DFT results

When the reaction Ru(PhEt)(Et-chd·H)* + H2 → Ru(Et-chd·H)(H2)* + PhEt (with further changes of bonds) on methylated amorphous SiO2 (a model of SiOCH), with 2.8 Si-CH3 and 1.4 OH per nm², carrying the product of O-H* + Ru(PhEt)(Et-chd) → O-Ru(PhEt)(Et-chd·H)* (1.45 nm² supercell, gas pressure 10 Pa) is calculated with transition-state theory on optB88-vdW//r2SCAN+rVV10 (remark: not checked against measurements; a lower path may exist; a structure isn't fully relaxed; an unconfirmed saddle; one patch of a glass that a learned potential made; other bonds change too; the saddle may be that of another motion; the slab may have a lower form; with estimated vibrations), the log10 of the reverse rate constant in s⁻¹ (250 °C) is -0.6.

We ran ωB97X-D3(BJ) on gaseous TeOF2⁺ (doublet, cation of: difluorooxotellurium) and found that its harmonic wavenumber (mode 1 of 6 in ascending order) is 189 cm-1, its harmonic wavenumber (mode 2 of 6 in ascending order) is 230 cm-1, its harmonic wavenumber (mode 3 of 6 in ascending order) is 260 cm-1, its harmonic wavenumber (mode 4 of 6 in ascending order) is 706 cm-1, its harmonic wavenumber (mode 5 of 6 in ascending order) is 749 cm-1 and its harmonic wavenumber (mode 6 of 6 in ascending order) is 761 cm-1.

When gaseous Ir(MeCp)(cod) (name: (1,5-cyclooctadiene)(methylcyclopentadienyl)iridium) is calculated with binary-encounter-Bethe (BEB) theory on Hartree-Fock orbitals with an ωB97M-V threshold (remark: not checked against measurements; Hartree-Fock's electronic state may differ from DFT's), the total electron-impact ionization cross section at 50 eV is 36.8 Å², the total electron-impact ionization cross section at 70 eV is 38.9 Å², the total electron-impact ionization cross section at 100 eV is 37.8 Å², the total electron-impact ionization cross section at 200 eV is 30.0 Å², the total electron-impact ionization cross section at 500 eV is 17.6 Å² and the total electron-impact ionization cross section at 1000 eV is 10.7 Å².

When the Y–Cd pair (neutral atoms, isolated) (lowest electronic state found, head-on collision, vs. center-of-mass energy) is calculated with scalar-relativistic LDA (remark: not checked against measurements), the distance of closest approach (at 1 eV) is 2.296 Å, the distance of closest approach (at 3 eV) is 2.075 Å, the distance of closest approach (at 10 eV) is 1.774 Å, the distance of closest approach (at 30 eV) is 1.482 Å, the distance of closest approach (at 100 eV) is 1.175 Å and the distance of closest approach (at 300 eV) is 0.925 Å.

We ran CCSD(T)//ωB97X-D3(BJ) on the abstraction Al(C₂H₅)₃(g) + CH₃(g) → Al(C₂H₄)(C₂H₅)₂(g) + CH₄(g) and found that its reaction enthalpy at 298 K is -74.1 kJ/mol.

We ran DFT-PBEsol on wurtzite Al₀.₆₇Sc₀.₃₃N doped with 2.08% Lu on the cation sites (unstressed, one Al₃₁Sc₁₆LuN₄₈ SQS, uniform polarity inversion across the flat-layer hexagonal state) (remark: the same calculation in r2SCAN+rVV10 missed its lab check; real films switch at far lower fields) and found that its intrinsic coercive field from the path's steepest slope (forward) is 8.6 MV/cm and its intrinsic coercive field from the path's steepest slope (backward) is 8.9 MV/cm.

When fluorine on the oxygen site neighboring a silicon antisite on the hafnium site in hafnon (HfSiO₄) (charge -1, C1 symmetry, atom: the defect's F, with 1 Si and 1 Hf as neighbours) is calculated with DFT-r2SCAN, the single-atom (Einstein) wavenumber (stiffest axis, with all other atoms held) is 684 cm-1, the single-atom (Einstein) wavenumber (middle axis, with all other atoms held) is 311 cm-1 and the single-atom (Einstein) wavenumber (softest axis, with all other atoms held) is 209 cm-1.

We ran collision-limit rate theory on CCSD(T)//ωB97X-D3(BJ) on the exchange reaction BF₃(g) + AlCl₃(g) → BClF₂(g) + AlCl₂F(g) (remark: not checked against measurements; no saddle was found, and the real rate may be far lower) and found that its log10 of an upper bound on the rate constant in cm³ molecule⁻¹ s⁻¹ (100 °C, high-pressure limit) is -14.2, its log10 of an upper bound on the rate constant in cm³ molecule⁻¹ s⁻¹ (200 °C, high-pressure limit) is -12.9, its log10 of an upper bound on the rate constant in cm³ molecule⁻¹ s⁻¹ (300 °C, high-pressure limit) is -12.1 and its log10 of an upper bound on the rate constant in cm³ molecule⁻¹ s⁻¹ (400 °C, high-pressure limit) is -11.5.

We ran LAK on r2SCAN geometries on a Zn atom (bonded to 4 O; 3.15 Å from the defect) at interstitial H (charge -1; as a hydroxyl; nearest metals Zn at 2.4 Å, Zn at 2.4 Å, Zn at 2.6 Å, In at 2.6 Å and In at 2.7 Å) in amorphous In-Ga-Zn-O (In:Ga:Zn = 3:1:2) (remark: such values missed their lab check; a learned potential made the glass; it may ionize in a larger cell; metals trap two of the electrons, and in HSE06 such forms are almost never as stable as charge +1) and found that its quadrupole coupling C_Q of ⁶⁷Zn is 8.9 MHz.

When an O atom (bonded to 1 H at 0.98 Å, 1 Ga at 1.84 Å and 1 Zn at 1.99 Å; bonded to the added H; 1.7 Å into the amorphous InGa3Zn2O8 from the interface) at a Ga vacancy with added 2 H (charge -1; 2.4 Å into the amorphous InGa3Zn2O8 from the interface) in a stack of non-crystalline Al₂O₃ layer over a non-crystalline InGa₃Zn₂O₈ underlayer is calculated with HSE06 ΔSCF (remark: atoms' shifts narrowly missed their lab check; one small model of the interface; includes a wider rearrangement of the stack), the core-level O 1s binding-energy shift (relative to the same atom without the defect) is 0.72 eV.

We ran RPBE//rev-vdW-DF2 on atomic N on O-precovered Ir(111) (9.7 O/nm²) (periodic surface cell of 1.03 square nanometres) (remark: the same calculation in rev-vdW-DF2 missed its lab check on clean surfaces; the layer rearranges into a higher form than its reference, and a lower one may exist; the search may have missed a lower arrangement of the layer) and found that its formation energy (against NH3(g) and H2(g)) is 2.43 eV and its change in adsorption energy from the clean surface (positive if weaker) is 1.52 eV.

When the capture of a free electron by vapor-phase Co(CO)₃(NO) with dissociation to Co(CO)₃⁻ + NO is calculated with B2GP-PLYP-D3(BJ)//ωB97X-D3(BJ) (remark: not checked against measurements; the double hybrid and the other functionals disagree), the thermochemical threshold energy at 0 K is -3.13 eV.

When the reaction Hf(NMe2)4 → Hf(NMe2)3* + NMe2* (Hf(NMe2)4 = tetrakis(dimethylamido)hafnium) at a full inhibitor layer of trimethylamine (bound by NMe3 → C3H8N* + ½ H2; 3.4 per nm²) on pristine W(110) (1.48 nm² supercell, gas pressure 10 Pa) is calculated with transition-state theory on rev-vdW-DF2//r2SCAN+rVV10 (remark: not checked against measurements; no saddle was found; the inhibitors move aside, over an unknown barrier; the product can fall back, so it assumes a further step that takes 1 s; the products lie above the transition state; with estimated vibrations), the log10 of the net rate per site in s⁻¹, ignoring competing reactions (150 °C) is -44.4, the log10 of the net rate per site in s⁻¹, ignoring competing reactions (250 °C) is -39.7 and the log10 of the net rate per site in s⁻¹, ignoring competing reactions (350 °C) is -36.5.

When SiF₄(ads) on NiSi₂(111) with Si termination is calculated with detailed balance with unit sticking on r2SCAN+rVV10//rev-vdW-DF2 (remark: the same calculation in rev-vdW-DF2 missed its lab check on binding energies), the log10 of the desorption rate constant in s⁻¹ (200 °C) is 12.7, the log10 of the desorption rate constant in s⁻¹ (300 °C) is 13.0 and the log10 of the desorption rate constant in s⁻¹ (400 °C) is 13.1.

We ran a collision-limit estimate on ωB97M-V//PBE0-D3(BJ) on the gas-phase reaction Zr(MeCp)Et3 → Zr(MeCp)Et2 + Et (remark: not checked against measurements) and found that its log10 of an upper bound on the high-pressure rate constant in s⁻¹ (200 °C) is -9.4, its log10 of an upper bound on the high-pressure rate constant in s⁻¹ (300 °C) is -4.3 and its log10 of an upper bound on the high-pressure rate constant in s⁻¹ (400 °C) is -0.7.

We ran r2SCAN-D4//ωB97X-D3(BJ) on the gas-phase dissociative electron attachment e⁻ + RuF3(OH) → RuF3 + OH⁻ (remark: not checked against measurements; a ground state's spin is unsure) and found that its thermochemical threshold energy at 0 K is 1.52 eV.

When Cl_Sc at the Σ5 (210)[001] STGB in L1₂ Al₃Sc (one segregated atom for every 1.12 nm² of boundary) is calculated with DFT-r2SCAN (remark: not checked against measurements; the solute relaxes over 1 Å off that site), the segregation energy from a substitutional site in bulk Al3Sc (negative if bound) (most stable site) is -1.32 eV.

When the gas-phase dissociative ionization e⁻ + P(iPr)Cl2 → PCl2 + iPr⁺ + 2 e⁻ is calculated with B2GP-PLYP-D3(BJ)//ωB97X-D3(BJ) (remark: not checked against measurements), the thermochemical threshold energy at 0 K is 10.10 eV.

We ran CCSD(T)//PBE0-D3(BJ) on the gas-phase reaction PH2(tBu) + H2O → PH2(OH) + isobutane (remark: not checked against measurements; the barrier from the reactants' complex may be much higher) and found that its activation enthalpy at 298 K (one step, from separated reactants) is 305.0 kJ/mol.

We ran ωB97M-V/SMD//B3LYP-D4 on aqueous Si-N bond rupture in the Si(OSiH₃)₂(NH₂)-NHSiH₃ cluster model of Si oxynitride with HF as the etching species (with 3 extra explicit water molecules and 1 M etchant, via an associative route other than the lowest route identified) (remark: this method missed its lab check; ωB97M-V's Si-N barriers are far below those from measured etch rates) and found that its Gibbs energy barrier at 25 °C (largest rise from the reactants or any minimum reached first) is 69.4 kJ/mol.

We ran DFT-HSE06 on V_Si near the fully strained Si₀.₇₅Ge₀.₂₅/Si(001) heterointerface (depth 3.4 Å in Si₀.₇₅Ge₀.₂₅ from interface 1, 4 Si nearest neighbours) (remark: one site in one model; shallow levels aren't counted; a nearby site is lower; a lower state of another sort isn't counted) and found that its stable charge with the Fermi level at the VBM of Si0.75Ge0.25 is 0.00 e and its stable charge with the Fermi level at the CBM of Si0.75Ge0.25 is -2 e.

We ran HSE06 on r2SCAN geometries on Ge (Fd3̄m, No. 227) ([110] compression with full transverse and shear relaxation) (remark: not checked against measurements; a rough estimate, from a coarse k-mesh) and found that its ideal compressive strength (estimated at r2SCAN's peak strain) is 22.7 GPa.

When a gain peak (mostly the Si-H stretch of SiH bonded to Ge and two Si) in the infrared difference spectrum (after less before, reacting groups only, field normal to the surface, 20 cm-1 line width) of the step SiH2Cl2(g) → SiHCl2* + H* (at the two atoms of one dimer (bare Si and bare Si)) on clean Si0.75Ge0.25(001)-2×1 (slab model with a cell area of 2.4 nm²) is calculated with r2SCAN+rVV10 (remark: not checked against measurements; this method's intensities are noisy on Si and Ge, and weak ones by twofold or more; the product may have lower forms), the infrared intensity gained (per cell, as that of one line of the same height) is 7.3 km/mol.

We ran PBEsol ΔSCF on r2SCAN+rVV10 geometries on a C atom (bonded to 2 H and O, and to Ru of the surface) of intact adsorbed HCHO on bare Ru(0001) surface (adsorbed at a surface density of 0.99 × 10¹⁴ per cm²) and found that its core-level C 1s binding energy (from the Fermi level, calibrated to one measured line) is 284.29 eV.

When a layer of CN adsorbed on the silicon-terminated (210) face of TiSi (indexed with b < c < a) (periodic surface cell of 0.97 square nanometres) is calculated with optB88-vdW//rev-vdW-DF2 (remark: not checked against measurements; the surface itself rearranges; at best metastable in rev-vdW-DF2), the mean formation energy per adsorbate (11.3 per nm², against CH4(g), NH3(g) and H2(g)) is 2.79 eV.

We ran transition-state theory on rev-vdW-DF2//r2SCAN+rVV10 on the reaction [CH3O3S]* + Ru(EtCp)2 → EtCp* + [CH3O3S]Ru(EtCp) (Ru(EtCp)2 = bis(ethylcyclopentadienyl)ruthenium) at a full inhibitor layer of methanesulfonic acid (bound by MeSO3H + NH2* → CH3SO3* + NH3; 3.4 per nm²) on a-Si₃N₄ with an areal density of 4.3 per nm² for NH₂ and 4.3 per nm² for NH (1.16 nm² supercell, gas pressure 10 Pa) (remark: not checked against measurements; from a constrained structure, not a true saddle; its edge-sharing tetrahedra may be unusually reactive; one patch of a glass that a learned potential made; the final products' energy is unknown; the slab has a lower form; with estimated vibrations) and found that its log10 of the net rate per site in s⁻¹, ignoring competing reactions (150 °C) is -64.1, its log10 of the net rate per site in s⁻¹, ignoring competing reactions (250 °C) is -52.1 and its log10 of the net rate per site in s⁻¹, ignoring competing reactions (350 °C) is -44.0.

We ran rev-vdW-DF2 on Al-terminated Al₃Ta(110) slab carrying adsorbed Al(N(CH₃)₂)(C₂H₅)₂ (remark: this method missed its lab check; some starts fell apart, so it may be short-lived) and found that its adsorption energy (negative if bound) is -2.10 eV and its formation energy (against Al(s), CH4(g), NH3(g) and H2(g)) is 2.36 eV.

We ran DFT-r2SCAN on an O atom (bonded to 2 In, 1 Ga and 1 Zn; 3.45 Å from the defect) at an O vacancy (charge 0; the missing O was bonded to 1 In and 3 Zn; nearest metals In at 1.6 Å, Zn at 1.8 Å, Zn at 2.2 Å, Zn at 2.6 Å and In at 3.2 Å) in amorphous InGaZnO₄ (remark: such values missed their lab check; a learned potential made the glass) and found that its quadrupole coupling C_Q of ¹⁷O is -2.22 MHz and its field-gradient asymmetry η is 0.86.

When C2H5SH(ads) on clean Cu(100) (molecular adsorption, coverage 0.99 nm⁻²) is calculated with vdW-DF2, the shortest bond from adsorbate S to surface Cu is 2.49 Å.

When Al in place of one Mo atom 2.1 Å below the Mo(110) surface is calculated with BEEF-vdW on rescaled rev-vdW-DF2 geometries (remark: the same calculation in rev-vdW-DF2 missed its lab check on pure metals), the substitution energy (Al taken from solid Al, Mo returned to solid Mo) is -0.46 eV and the segregation energy (from the like site 4.4 Å deep, negative if this site is favored) is 0.13 eV.

When the reaction SiH4(g) → SiH3* + H* (dissociative adsorption) at the two atoms of one dimer (bare Si and bare Si) on clean Si(001)-(2×1) surface with a nearby Ge atom in the nearest equivalent top site without a bond to the reaction site (2.36 nm² simulation cell) is calculated with transition-state theory on HSE06-D3(BJ)//r2SCAN+rVV10 (remark: r2SCAN+rVV10 missed its lab check on barriers), the log10 of the rate of crossing the barrier in s⁻¹ (from the gas at 1 Torr, per free site, 400 °C) is 4.0, the log10 of the rate of crossing the barrier in s⁻¹ (from the gas at 1 Torr, per free site, 600 °C) is 3.8, the log10 of the rate of crossing the barrier in s⁻¹ (from the gas at 1 Torr, per free site, 800 °C) is 3.7, the log10 of the rate of crossing the barrier in s⁻¹ (from the gas at 1 Torr, per free site, 1000 °C) is 3.7, the log10 of the rate constant of crossing the barrier in s⁻¹ (from the adsorbed state, 400 °C) is 9.8 and the log10 of the rate constant of crossing the barrier in s⁻¹ (from the adsorbed state, 600 °C) is 10.3.

When an O atom (bonded to 1 In and 3 Zn; 2.80 Å from the defect) at interstitial H (charge -1; as H on metal; nearest metals Zn at 1.8 Å, In at 1.9 Å, Zn at 2.9 Å, Ga at 3.0 Å and Zn at 3.2 Å) in amorphous In-Ga-Zn-O (In:Ga:Zn = 1:1:2) is calculated with HSE06 on r2SCAN geometries (remark: such values missed their lab check; a learned potential made the glass; usually not the lowest form at this charge; the sign means little, as η is near 1), the quadrupole coupling C_Q of ¹⁷O is -4.02 MHz.